{"compound": "NdAg2Si2(112) surface", "space_group": "I4/mmm, No. 139", "method": "r²SCAN", "surface energy per unit area [J m-2]": 1.18}
{"compound": "RbNbTeO6(103) surface", "space_group": "Imma, No. 74", "method": "r²SCAN", "remark": "may be polar", "surface energy per unit area [J m-2]": 1.13}
{"compound": "LiHgI3(150) surface", "space_group": "Cmc21, No. 36", "method": "r2SCAN+rVV10", "remark": "perhaps lowered by a distortion", "surface energy per unit area [J m-2]": 0.21}
{"compound": "In5Te(20-1) surface", "space_group": "Cm, No. 8", "method": "r2SCAN+rVV10", "surface energy per unit area [J m-2]": 0.37}
{"compound": "GdZrB4(11-24) surface", "space_group": "P6/mmm, No. 191", "method": "r²SCAN", "surface energy per unit area [J m-2]": 2.49}
{"compound": "Na2WO4 (disodium tungstate)", "space_group": "Fd-3m, No. 227", "system": "(110) surface plane", "method": "r²SCAN", "surface energy per unit area [J m-2]": 0.66}
{"compound": "Y6CN2(131) surface", "space_group": "C2/m, No. 12", "method": "r²SCAN", "surface energy per unit area [J m-2]": 1.01}
{"compound": "FeB-type titanium monoboride(101) surface", "method": "r²SCAN", "surface energy per unit area [J m-2]": 3.04}
{"compound": "AcHg2O(001) surface", "space_group": "P21/m, No. 11", "method": "r²SCAN", "surface energy per unit area [J m-2]": 0.55}
{"compound": "Ir5Pt4(301) surface", "space_group": "I4/mmm, No. 139", "method": "r²SCAN", "surface energy per unit area [J m-2]": 2.07}
{"compound": "Sc4Al2O", "space_group": "I4/mmm", "system": "(001) surface", "method": "r²SCAN", "surface energy per unit area [J m-2]": 0.81}
{"compound": "Ti4CO(101) surface", "space_group": "I-4m2, No. 119", "method": "r²SCAN", "surface energy per unit area [J m-2]": 2.25}
{"compound": "Zr3TiGe4O12", "space_group": "Pm", "system": "(101) surface", "method": "r²SCAN", "surface energy per unit area [J m-2]": 0.83}
{"compound": "NaZn4Sb3(11-22) surface", "space_group": "P63/mmc, No. 194", "method": "r2SCAN+rVV10", "surface energy per unit area [J m-2]": 0.53}
{"compound": "Fe5Co", "space_group": "P4/mmm", "system": "(001) surface", "method": "r²SCAN", "surface energy per unit area [J m-2]": 2.56}
{"compound": "Hf3N(10-10) surface", "space_group": "P6322, No. 182", "method": "r²SCAN", "surface energy per unit area [J m-2]": 2.31}